First-principles data

The N(Ge)–Ga(Ge) complex in Ge (at the measured lattice, charge -1, spin 1/2, about C3v symmetry, nucleus: N with 3 Ge at 2.08 Å and 1 Ga at 2.14 Å, part of the defect, 2.08 Å from the atom with the most spin) was studied in PBEsol on HSE06 geometries (remark: the cell is far too small for this state; sensitive to the k-mesh), where its ¹⁴N isotropic hyperfine coupling constant equals 93.7 MHz, its dipolar hyperfine coupling T of ¹⁴N (A∥ = A_iso + 2T) equals 0.61 MHz, its e²Qq/h (¹⁴N) equals -1.04 MHz and its atomic spin population (Voronoi partitioning) equals 0.052 electrons. Within HSE06-D3(BJ)//r²SCAN+rVV10, the reaction N-H* + Mg(EtCp)2 → N-Mg(EtCp)* + EtCpH (first ligand exchange) on β-Si3N4(0001) functionalized with 6.0 NH2 and 6.0 NH per square nanometer (1.50 nm² cell) (remark: r2SCAN+rVV10 missed its lab check on barriers) is found to have an E(TS) − E(adsorbed reactants) of 1.36 eV, an E(TS) − E(separated reactants) of 0.43 eV and a reverse barrier from the adsorbed products of 0.50 eV. a near-interface V_O–H complex for SiO2 on polar-face 4H-SiC (3.1 Å into the amorphous SiO2 from interface 1, the Si face, (0001), of 4H-SiC against SiO2) was studied in HSE06 (remark: one site in one model; the passivant doesn't stay bonded at the defect), where its spin-only total magnetic moment of the supercell, charge state +2 equals 1 μ_B, its closest-neighbor bond length of the H atom, to O, charge state +2 equals 0.974 Å, its q_IAO(H), charge state +2 equals 0.41 e and its maximum Hirshfeld spin moment on a single atom (Si), charge state +2 equals 0.65 μ_B. Within RPBE//rev-vdW-DF2, the reaction HI* → H* + I* on Mo(110) precovered with 1.8 CH2CHCHCH2 per nm² (1.12 nm² cell) (remark: not checked against measurements; the layer has a lower arrangement that the search missed) is found to have a reaction energy at infinite separation of the adsorbed species of -2.52 eV. Within optB88-vdW//rev-vdW-DF2, the overall reaction WCl5(g) + (5/6) B2H6(g) → W(s) + (5/3) BCl3(g) + (5/2) H2(g) (remark: this method missed its lab check, putting depositions too far uphill) is found to have a ZPE-uncorrected reaction energy (electronic energies only) of -1.36 eV, a thermodynamic driving force as ΔG of reaction at 200 °C, each gas at 1 bar of -2.89 eV, a thermodynamic driving force as ΔG of reaction at 300 °C, each gas at 1 bar of -3.14 eV and a thermodynamic driving force as ΔG of reaction at 400 °C, each gas at 1 bar of -3.40 eV. Rh(EtCp)(chd) adsorbed on Rh(211) precovered with 7.9 NH per nm² (1.78 nm² cell, chd: 1,3-cyclohexadiene) was studied in RPBE//rev-vdW-DF2 (remark: the same calculation in rev-vdW-DF2 missed its lab check on clean surfaces), where its adsorption energy ΔE_ads (exothermic negative) equals 0.82 eV. Within G0W0@ωB97X-D3(BJ)//ωB97X-D3(BJ), gaseous PHMe (name: hydrido(methyl)phosphorus) (remark: not checked against measurements) is found to have an IE of occupied level 1, numbered from the top with degenerate levels merged of 9.0 eV, an IE of occupied level 2, numbered from the top with degenerate levels merged of 10.3 eV, an IE of occupied level 3, numbered from the top with degenerate levels merged of 10.8 eV, an IE of occupied level 4, numbered from the top with degenerate levels merged of 12.8 eV, an IE of occupied level 5, numbered from the top with degenerate levels merged of 14.6 eV and an IE of occupied level 6, numbered from the top with degenerate levels merged of 15.0 eV. Within harmonic transition-state theory on r²SCAN+rVV10//rev-vdW-DF2, the reaction Ru(acac)2(CO)2* → Ru(acac)(CO)2* + acac* on Al-terminated RuAl(100) precovered with 2.5 CH3 per nm² (1.61 nm² cell, acac: acetylacetonate) (remark: the same calculation in rev-vdW-DF2 missed its lab check on clean surfaces' barriers; any barrier to entering the layer is left out; may be too fast, as any rise to the separated fragments isn't counted) is found to have a log10 of the reactive uptake coefficient at 300 °C, excluding site blocking by the layer of 0.0.